Calculated properties

RPBE//r2SCAN+rVV10 gives the reaction H2Se(g) → SeH* + H* (dissociative adsorption) at two neighbouring rebonded atoms at a step's foot (bare Si and bare Si) on otherwise H-saturated Si(001)(2×1) containing rebonded SB steps (surface cell area 4.73 nm²) (remark: not checked against measurements) an E_ads before reaction (negative = bound) of 0.07 eV and a reaction energy with the separated reactants as the zero of energy, to the product of -2.55 eV.